First-principles data

With MS2, we obtain for L10 IrTa a formation energy from the elements of -0.59 eV atom⁻¹.

With HSE06, we obtain for RhCoAs2 (space group Pmn21) a K_0 of 175 GPa.

Calculations on CsLi2SeCl (space group I4mm) with r2SCAN yield a formation energy from the elements of -1.72 eV atom⁻¹.

Calculations on Ga4As2BiP (space group I-4) with mBJ yield a m_e* of 0.06 mₑ.

With LDA, we obtain for ZrLiNaSe3 (space group C2/m) (remark: doubtful: it includes the strain energy of another functional's geometry) an energy of mixing ΔE_mix (reference states: Na2ZrSe3 and Li2ZrSe3, both in space group C2/m) of 5.302 meV/atom.

With r2SCAN, we obtain for AlCd2CuSe4 (space group I-42m) a m_e* of 0.12 mₑ.

With SCAN+rVV10, we obtain for InYBr6 (space group C2) a cell volume per atom of 32.6 Å³/atom.

With HSE06, we obtain for Au3Ti2Ca (space group P4/mmm) a density of electronic states g(E) within roughly 0.2 eV on either side of the Fermi level of 0.454 states/eV per atom, a spin polarisation of the electronic states near the Fermi level of -5.48 % and a largest local spin magnetic moment μ_spin of 1.061 μ_B.

Calculations on LuLa3O6 (space group P3m1) with PBEsol (remark: without LO-TO splitting) yield a highest Γ-point phonon frequency of 546 1/cm.

Calculations on KGeSb (space group P63mc) with PET-OMAD-S (machine-learned potential) yield a lowest optical phonon frequency at Γ (imaginary shown as negative) of 36.40 1/cm.

With PBEsol, we obtain for Mg4Rh3Cu (space group R-3m) (remark: without LO-TO splitting) a highest Γ-point phonon frequency of 322 1/cm.

With TM, we obtain for PtKRbC2 (space group P3m1) (remark: doubtful) a hole effective mass (harmonic mean over directions) of 0.491 mₑ.

With r2SCAN, we obtain for SnZnCu2S2Se2 (space group Fmm2) a formation energy from the elements of -0.52 eV atom⁻¹.

With PBEsol, we obtain for Hg2Na2TeSe (space group C2/m) a K_0 of 13 GPa.

With TM, we obtain for Sn2Si3C4Ge (space group I-4m2) a formation energy from the elements of 0.34 eV atom⁻¹.

Calculations on Cd3WN4 (space group I-42m) with PBEsol yield a C33 of 163.6 GPa, a C44 of 48.01 GPa, a ν (Hill average) of 0.363, a polycrystalline longitudinal sound velocity of 4.775 km s⁻¹, a polycrystalline transverse sound velocity of 2.216 km s⁻¹ and an elastic Debye temperature θ_D of 301.4 K.